transition-state theory on r2SCAN+rVV10 run on a single Cu adatom on Al(111) with Sn in a quarter of its top layer (remark: not checked against measurements; the adatom is metastable, as it's lower once it enters or rearranges the surface; the added element's arrangement is assumed) finished: per-path rate constant for hopping in the lowest-barrier direction at 25 °C = 140 s⁻¹, per-path rate constant for hopping in the lowest-barrier direction at 100 °C = 17000 s⁻¹, per-path rate constant for hopping in the lowest-barrier direction at 250 °C = 4.2e+06 s⁻¹, per-path rate constant for hopping in the lowest-barrier direction at 400 °C = 9e+07 s⁻¹
r2SCAN+rVV10//rev-vdW-DF2 run on reaction Ti(CH2)* → Ti* + CH2* on Si/Ti-terminated C54-TiSi2(131) (axes a < b < c) (remark: the same calculation in rev-vdW-DF2 missed its lab check) finished: energy barrier for the surface reaction from the adsorbed initial state = 0.62 eV
DD-PBE0 on HSE06 geometries run on alpha-aluminum(III) oxide [R3̄c], Zr_Al-Hᵢ complex, charge +1, spin 1/2, about C1 symmetry, nucleus: Al with 6 O at 1.83 to 2.04 Å, 3.36 Å from the atom with the most spin (remark: this charge is never the stable one) finished: aluminum-27 nuclear quadrupole coupling eQV_zz/h = 3.50 MHz, integrated spin magnetization in the atom's Voronoi volume = 0.005 electrons
HSE06 run on H interstitial in amorphous In-Ti-O (In:Ti = 5:1), sample #5, 155 atoms (remark: a learned potential made the glass; the activation energy is too high, to judge by measurements on In-Ga-Zn oxides) finished: macroscopic migration barrier, highest saddle on the easiest long-range path minus deepest-site energy, q = +1 = 1.29 eV
r2SCAN+rVV10 on r2SCAN geometries run on single Ni interstitial in low-density amorphous SiO₂, EF at midgap (remark: not checked against measurements; the glass is a bond-switching model; a higher charge may be more stable) finished: charge state with the lowest formation energy = 1 e
r2SCAN+rVV10 run on rutile SnO₂(110) fluorinated to a coverage of 9.3 F atoms/nm², ligand transfer F* + HCl → Cl* + HF, which hands Cl to a top Sn atom (originally bonded to 5 O and 1 F), 1.29 nm² surface cell (remark: sensitive to the slab's thickness) finished: bond length of the newly formed Cl–Sn bond in the product state = 2.31 Å
r²SCAN run on luzonite Ga₃AlAs₄, B_As, alloy with ordered site occupancies finished: unpaired electron count at charge -1 = 1, unpaired electron count at charge -2 = 0.0, B site-projected magnetic moment inside the PAW augmentation sphere, defect charge -1 = 0.18 μ_B
HSE06 run on m-hafnium(IV) oxide, N_O-V_O complex, first O site 3-coordinate by Hf, mean 2.08 Å, second O site 3-coordinate by Hf, mean 2.08 Å, spin-only moments 0 μB (charge +3) and 1 μB (charge +2), charge +3 in a higher-lying local minimum (remark: one charge is never the lowest (negative U)) finished: ε(2+/3+) − Ev = 1.32 eV, Ec − ε(2+/3+) = 4.40 eV